First-principles data

- single Co adatom on clean GaAs(110), adsorbate–surface reactions permitted: rev-vdW-DF2 (remark: the same calculation in r2SCAN+rVV10 missed its lab check; it reacts with the surface, and a lower structure may well be missing) atomic binding energy to the surface, referenced to the atom in vacuum (positive if bound) 3.35 eV